F6 Fe1 V1 (R-3, No. 148) / r²SCAN+U / hole eff. mass (ab plane) 8.4 m_0 / c-axis hole mass mh,c 6.6 m_0
Mn1 Np1 O6 Sr2 (P2_1/c, No. 14) / r²SCAN+U / mh at 6° to the (001) plane normal 1.4 m_0 / mh* (∥ b) 2.3 m_0 / effective hole mass along a direction 6° from the a axis 3.5 m_0
Hf1 S4 Sn1 (P2/m, No. 10) / r²SCAN+rVV10 / hole effective mass mh* normal to the (001) plane 0.37 m_0 / mh* (∥ b) 3.2 m_0 / hole effective mass along the a axis 7.7 m_0
Rb3Fe2I8 (P1) / r²SCAN+U+rVV10 / mh* (∥ b) 5.9 m_0 / hole effective mass at 11° from the a* axis 38 m_0
HP2-silicon disulfide / DFT (r2SCAN) / mh* (∥ b) 2.9 m_0 / hole effective mass mh* at 18° from [001] 3.3 m_0 / hole effective mass at 18° from the a* axis 11 m_0
C5H10F2N2 (C2/c, No. 15) / r²SCAN+rVV10 / hole effective mass mh* at 11° from [001] 1.8 m_0 / hole effective mass at 11° from the a* axis 10 m_0 / mh* (∥ b) 21 m_0
Bi14CrO24 (P1) / DFT (r2SCAN) / effective hole mass along a direction 8 degrees from the crystallographic b axis 5.3 m_0 / effective hole mass along a direction 10° from the a axis 6.5 m_0 / mh at 8° to the (001) plane normal 8.4 m_0
CsV3O6(SeO3)2 (P63) / DFT (r2SCAN) / hole eff. mass (ab plane) 3.4 m_0
Ce1 O5 Te1 (C2/c, No. 15) / DFT (r2SCAN) / hole effective mass perpendicular to the bc plane 1.4 m_0 / mh* (∥ b) 2.5 m_0 / c-axis hole mass mh,c 3.7 m_0
I1 O6 Pb1 Rh1 (P312, No. 149) / DFT (r2SCAN) / hole eff. mass (ab plane) 4.0 m_0 / c-axis hole mass mh,c 1.9 m_0
As1 Cu1 O6 Sb1 (C2/c, No. 15) / DFT (r2SCAN) / mh at 10° to the (001) plane normal 2.8 m_0 / mh* (∥ b) 3.2 m_0 / effective hole mass along a direction 10° from the a axis 4.1 m_0
Co2 O7 Y2 (R-3, No. 148) / r²SCAN+U / hole eff. mass (ab plane) 4.4 m_0 / c-axis hole mass mh,c 4.3 m_0